Simulation summary

| crystal | space group | system | method | remark | result |
|---|---|---|---|---|---|
| KZnSb | P63/mmc | (0001) surface, ending in half a plane of K over ZnSb, from the bulk band edges | hybrid DFT (HSE06) | The ionisation energy lies outside the usual range, so it may be wrong | conduction band minimum below the vacuum level 0.21 eV |
| Hg2CdSeS2 | Cmc21 | (1 1 0) facet, top layer HgCdSeS, then HgCdSeS, from the bulk band edges | hybrid DFT (HSE06) | - | E_vac − E_VBM 6.06 eV |
| LaRhS3 | Pnma | (100) surface, ending in half a plane of S over La | DFT (r2SCAN) | - | energy of the lowest unoccupied surface state below the CBM 0.15 eV; scalar surface stress ½ Tr f (positive if tensile) 1.0 N/m |
| ordered Mg0.5Zn0.5O | I-42d | (1 1 0) facet, top layer MgZnO2, then MgZnO2 | DFT (r2SCAN) | - | surface formation energy 1.34 J/m² |
| Ca2ZrTiGe2O10 | P-1 | (1 1 0) facet, top layer O, then O, O, O and Ca2ZrTiGe2O2 | DFT (r2SCAN) | - | surface formation energy 0.84 J/m² |
| Zr5CoSb3 | P63/mcm | (0001) surface, ending in Zr2Co over Zr3Sb3 | DFT (r2SCAN) | - | work function 3.31 eV |
| Sr2MgTeO6 | C2/m | Te on the Mg site (Te_Mg) | r2SCAN with HSE06 band edges | further charges may be stable | full width at half maximum of the emission band at room temperature for electron capture at charge +4 0.58 eV |
| D024 TiNi3 | - | (10-11) facet, top layer 2 Ni, then TiNi3 | DFT (r2SCAN) | - | work function 4.69 eV |